When Na3BeAlSi2O8 [P2_12_12] is calculated with DFT-r2SCAN, the valence-band separation E_v1 − E_v2 is 0.00 eV.
We ran r2SCAN+rVV10 on Cs2KTl3Br6 [C2/m] and found that its occupation n_5p per Cs atom is 6.0, its centre of gravity of the occupied Cs 5p states with respect to the top of the valence band is -6.99 eV, its occupation n_3p per K atom is 6.0, its centre of gravity of the occupied K 3p states with respect to the top of the valence band is -12.35 eV, its occupation n_6s per Tl atom is 1.9 and its centre of gravity of the occupied Tl 6s states with respect to the top of the valence band is -3.50 eV.
We ran DFT-r2SCAN on SrAu2InGa [P4/nmm] and found that its D(E_F) with spin-orbit interaction is 0.42 per eV per atom.
We ran r2SCAN shifted to the HSE06 gap on Gd(CO3)F [P-62m] and found that its refractive index n (λ → ∞) is 1.70, its high-frequency dielectric constant is 2.88, its RI at 589 nm is 1.71, its optical anisotropy Δn in the long-wavelength limit is 0.074, its optical anisotropy Δn (589 nm) is 0.077 and its Abbe number V_d is 82.
When Mg2AgAl2 [C2/m] is calculated with DFT-r2SCAN, the average volume per atom is 18.5 Å³ per atom.
When GdHI2 [P6_3/mmc] is calculated with r2SCAN+rVV10, the unsigned on-site spin magnetic moment (Gd, w/ SOC) is 6.86 μ_B.
We ran DFT-r2SCAN on Hf2Zn [I4/mcm] and found that its D(E_F) with spin-orbit interaction is 0.74 per eV per atom and its SOC-corrected cohesive energy is 4.66 eV/atom.
We ran r2SCAN+rVV10 on C12H14I2N2 [P21/c] and found that its average Bader charge of C is 0.20 e, its average Bader charge of H is 0.12 e, its average Bader charge of N is -1.35 e and its average Bader charge of I is -0.69 e.